NbSn2S2Se4 [P3m1] / r²SCAN+rVV10 (remark: without LO-TO splitting) / highest optical phonon frequency at Γ: 351 cm-1
Ba2CuAuO4 [P4/mmm], (100) biaxial strain, ε = -2% / SevenNet-0 (machine-learned potential) (remark: without LO-TO splitting) / highest optical phonon frequency at Γ: 578 cm-1
Hf2SnVSe8 [P3m1] / r2SCAN / density of states N(E) averaged over approximately E_F ± 0.4 eV: 0.242 states/eV per atom / spin polarization near the Fermi level: 68.78 % / maximum local spin moment: 1.572 μ_B
PbGeSnSSe2 [Amm2] / rev-vdW-DF2 / volume per atom: 25.6 Å³ per atom
Rb2AgF3 [Immm] / r2SCAN (remark: doubtful) / hole conductivity effective mass (directional harmonic mean): 5.155 m_0
Rh2Co3Ni [C2/m], +1% [001] uniaxial strain / LDA / density of states N(E) averaged over approximately E_F ± 0.2 eV: 1.508 states/eV per atom / spin polarization near the Fermi level: -16.96 % / maximum local spin moment: 1.716 μ_B
Y2H2Te3Se [Pm] / PET-OMAD-S+D3(BJ) (machine-learned potential) (remark: doubtful: it relaxed to a cell whose proportions differ from the given one's by over 8%) / polycrystalline shear modulus in the Voigt-Reuss-Hill approximation: 15.54 GPa / VRH Young's modulus: 39.58 GPa / highest Gamma-point phonon wavenumber of the calculated cell: 2019 cm-1 / ΔH_mix relative to YHSe2 (P21/m) and YHTe2 (P21/m): 9.036 meV atom⁻¹ / Poisson's ratio from the Hill-averaged bulk and shear moduli: 0.273
YbHgSn [P63mc], +2% biaxial strain in the (0001) plane / HSE03 / volume per atom: 27.3 Å³ per atom
MgSiO3 [R3c] / rigid-ion Morse (force field) / bulk modulus B_0: 208 GPa [measured: MgSiO3 (bridgmanite, Pnma): bulk modulus = 246.4 GPa (adiabatic)]
MoWGe4 [Cmmm], pressurized to 9 GPa / HSE06 / volume per atom: 14.3 Å³ per atom
Zn4Hf4BiSb3 [I4mm] / HSE06 / heat of formation: -0.35 eV per atom
Sc2In3AlN6 [Cmmm], on the lattice of Sc2Ga3AlN6 / EV93 / calculated direct band gap: 2.704 eV
In3Au6Bi2Sb [P1] / r2SCAN (remark: doubtful: the cell and its end members may not have kept one structure) / ΔH_mix relative to InAu2Sb (Pm) and InAu2Bi (Pm): -1.519 meV atom⁻¹
AgRhO2 [P6_3/mmc], using the AuRhO2 cell parameters / HSE06 / calculated direct band gap: 2.671 eV
CdZn3SeTe3 [Pmm2] / PBEsol / heat of formation: -0.44 eV per atom
MgPd3Cu2 [P-3m1] / HSE06 (remark: without LO-TO splitting) / highest optical phonon frequency at Γ: 284 cm-1
InGa2Al3As6 [P3m1] / PET-OMAD-S+D3(BJ) (machine-learned potential) / minimum optical phonon frequency ω_min at the Γ point (imaginary modes negative): 30.57 cm-1
BaMg2AgZn [I4mm] / SevenNet-l3i5 (machine-learned potential) / bulk modulus B_0: 33 GPa
Na3VH6 [R-3] / PBEsol / calculated band gap: 0.00 eV
Mo3Cr [Immm], +2% biaxial strain in the (001) plane / r2SCAN / volume per atom: 15.0 Å³ per atom
Sr2SeF2 [I4/mmm] / PBEsol / Debye temperature (elastic): 277.5 K
Cu2ZnGa2Se5 [Cm] / MACE-MPA-0 (machine-learned potential) (remark: without LO-TO splitting) / highest optical phonon frequency at Γ: 245 cm-1
CdHgSn2S2 [Pm] / WC / volume per atom: 24.7 Å³ per atom
hexagonal Mn3Ge [P6_3/mmc], -2.25% [0001] uniaxial strain / PBEsol+SOC / net magnetic moment μ: 2.17 μ_B/atom [measured: unstrained Mn3Ge (D0_22, I4/mmm): saturation moment per atom = 0.23 μB (298 K, composition Mn3.4Ge)]
Y2Se3 [C2/m], +1.5% biaxial strain in the (001) plane / mBJ / calculated band gap: 1.90 eV
Fe9AlZn2 [P-3m1] / HSE06 / calculated band gap: 0.00 eV
YScIn2N4 [I-4m2], (001) biaxial strain, ε = +1.5% / PBEsol / calculated band gap: 1.19 eV
B2NP [P3m1], +3% biaxial strain in the (10-10) plane / optB88-vdW / calculated band gap: 0.44 eV
Sc2GeN [P63/mmc] / PBEsol / heat of formation: -1.44 eV per atom
NbGa [Cmcm], (010) biaxial strain, ε = -1% / SevenNet-0 (machine-learned potential) / volume per atom: 16.6 Å³ per atom
La2CdCuSi2 [P-6m2] / HSE06 / volume per atom: 23.3 Å³ per atom
Sc3RuLiAg [I4/mmm] / MS-B86bl / heat of formation: -0.32 eV per atom